Simulation summary

r2SCAN+D3(BJ)-ATM+SOC predicts that a 2D sheet of scandium iodide ScI3 in R-3, no. 148 (number of layers: 4) has a cleaving energy of 0.18 J/m^2.

HSE06+D3 gives a 2D sheet of hafnium tin sulfide HfSnS4 in Pmc21, no. 26 (number of layers: 3) a cleaving energy of 0.23 J/m^2.